## orthorhombic ZnBa2Sb2 in Ibam
r²SCAN+rVV10 and r²SCAN results
wavenumber of the most intense Raman band: 130 cm⁻¹
percentage share of the strongest Raman line in the spectrum's area: 35
absolute Raman efficiency of the dominant peak: 3000 ×10⁻⁹ per cm per sr
Raman scattering efficiency dS/dΩ summed over all modes: 8400 ×10⁻⁹ per cm per sr
average electronic contribution to the dielectric constant: 10.16

## orthorhombic KAl2(PO4)2F·4H2O in Pba2
DFT-r2SCAN results
NLO coefficient d_powder: 0.44 pm/V
maximum second-order NLO coefficient d for co-polarized fundamental and SH waves: 0.58 pm/V
Miller's rule coefficient Δ: 0.169 pm/V

## Pd5Se8 in F-43m
DFT-r2SCAN results
frequency of the highest phonon mode: 245 cm⁻¹
average phonon frequency: 156 cm⁻¹
Debye temperature Θ_D based on the mean phonon frequency ⟨ω⟩: 300 K
width of the widest forbidden frequency range between phonon bands: 15 cm⁻¹
zero-point vibrational energy (ZPVE): 29.1 meV atom⁻¹
isochoric specific heat capacity (298 K): 0.264 J g⁻¹ K⁻¹

## hexagonal CuSrSb in P63/mmc, temperature: 600 K
r²SCAN+rVV10 results
50% quantile of the κ_L-weighted phonon frequency distribution: 56 cm⁻¹
90% quantile of the κ_L-weighted phonon frequency distribution: 111 cm⁻¹

## CaFeOSe in Cmc21
r²SCAN and HSE06 results
position of the strongest infrared absorption band: 560 cm⁻¹
absolute infrared intensity of the most intense band: 471 km/mol
total integrated IR intensity: 1803 km/mol
frequency of the highest polar LO mode: 626 cm⁻¹

## 3R-WSe2 in R3m
r²SCAN and r²SCAN+rVV10 results
remark: signs depend on the cell's orientation
linear EO (Pockels) coefficient r33: 1.23 pm/V
linear EO (Pockels) coefficient r22: 0.47 pm/V
linear EO (Pockels) coefficient r51: 0.14 pm/V
linear EO (Pockels) coefficient r13: 0.06 pm/V

## monoclinic V5RbS8 in Cm
r²SCAN+U and HSE06 results
remark: signs depend on the cell's orientation
piezoelectric strain constant d21: -0.5 pC/N
piezoelectric strain constant d22: -1.0 pC/N
piezoelectric strain constant d23: 0.6 pC/N
piezoelectric strain constant d24: -1.3 pC/N
piezoelectric strain constant d25: 0.2 pC/N
piezoelectric strain constant d26: 2.7 pC/N

## wollastonite (CaSiO3) in P-1, temperature: 300 K
DFT-r2SCAN results
a-axis lattice thermal conductivity of a single 100 nm grain: 3.1 W/mK
b-axis lattice thermal conductivity of a single 100 nm grain: 4.2 W/mK
lattice thermal conductivity κ_L of an individual 100 nm crystallite along the c axis: 2.7 W/mK